formula & symmetry & case & method & remark & result \\
\hline
BaCaBi2O4I2 & Amm2 & +3% biaxial strain in the (001) plane & r2SCAN & - & static relative permittivity 17.5 \\
Cd₃SbBrCl₂ & Pm, no. 6 & - & r2SCAN & - & atomic volume 34.0 A^3/atom \\
Pd₂NiRu₅ & I4/mmm, no. 139 & - & PET-OMat-S (machine-learned potential) & - & frequency of the lowest Γ-point optical mode (negative values denote imaginary frequencies) 97.81 cm⁻¹ \\
Sb3Te2 & R-3m & - & WC & doubtful: it relaxed to a cell whose proportions differ from the given one's by over 8% & frequency of the lowest Γ-point optical mode (negative values denote imaginary frequencies) 56.29 cm⁻¹ \\
ZrPd2Ga & Fm-3m & - & PET-OMAD-S (machine-learned potential) & - & atomic volume 16.1 A^3/atom \\
ordered Cd₀.₅Zn₀.₅Se & P-4m2, no. 115 & -1% biaxial strain in the (001) plane & r2SCAN & - & unit-cell parameter a 4.106 Å; cell length c 6.044 Å; mass density 5.470 g/cm³; mean NN distance 2.509 Å; shortest bond length from Se to its first coordination sphere 2.466 Å; maximum first-shell bond length around selenium 2.637 Å \\
2H-copper aluminum oxide & P6₃/mmc, no. 194 & -0.8% biaxial strain in the (10-10) plane & PBEsol+DMFT & - & maximum long-time d-shell magnetic moment in the paramagnetic phase 0.003 Bohr magnetons; max. d-shell μ_inst 0.370 Bohr magnetons \\
titanium aluminide & Fd-3m, no. 227 & - & r2SCAN & - & net spin moment 0.71 Bohr magnetons per atom \\
ordered Zr₀.₅Ti₀.₅Zn₂ & F-43m, no. 216 & +2.25% biaxial strain in the (001) plane & rVV10 & - & net spin moment 0.34 Bohr magnetons per atom \\
Zr4TiGa & P4/mmm & - & r2SCAN & - & phonon resistivity ρ_ph perpendicular to c at T = 300 K 56.85 μΩ·cm; phonon contribution to the c-axis resistivity at 300 K 130.2 μΩ·cm; EPC constant λ 1.174; mean free path l_e of conduction electrons at 300 K 2.035 nm \\
MgAg₂SnS₄ & P-42m, no. 111 & -1% biaxial strain in the (001) plane & HSE06 & without LO-TO splitting & top zone-centre optical mode 349 cm⁻¹ \\
Ti₃N₂ & R-3c, no. 167 & on the lattice of Zr3N2 & HSE12 & - & average DOS within approximately ±0.2 eV of the Fermi level 0.345 states/eV per atom \\
Mg₃Sb₂O₈ & R-3m, no. 166 & - & PET-OMAD-S+D3(BJ) (machine-learned potential) & - & atomic volume 11.7 A^3/atom \\
BaSnSSe & Pmm2, no. 25 & on the lattice of SrSnSSe & r2SCAN & - & calculated energy band gap 0.26 eV \\
AlAsSiSe & P3m1 & - & r2SCAN+D3(BJ) & - & atomic volume 23.9 A^3/atom \\
Mg3Ca & Pm-3m & on the lattice of Mg3Y & HSE06 & - & average DOS within approximately ±0.2 eV of the Fermi level 0.499 states/eV per atom \\